Calculated properties

C14H17N5OS2Zn in P-1 by r2SCAN+rVV10 → m_e* at 4° from c 19 m_0